Formula	System	Method	Remark	a$_{iso}$(²⁷Al) [MHz]	b(²⁷Al) = (A$_{∥}$ − A$_{iso}$)/2 [MHz]
aluminium nitride	complex formed by Sc on the Al site and a N interstitial, charge 0, spin 1/2, about Cs symmetry, nucleus: Al with 5 N at 1.88 to 2.03 Å, 2.01 Å from the atom with the most spin	DD-PBE0 on HSE06 geometries	the isotropic part lacks core polarization	-42.4	1.57
corundum (aluminium oxide)	complex formed by N on the O site and Zn on the Al site, charge -1, spin 1/2, about C1 symmetry, nucleus: Al with 5 O at 1.87 to 1.98 Å and 1 N at 1.88 Å, 1.88 Å from the atom with the most spin	HSE06	the isotropic part lacks core polarization	-27.2	1.32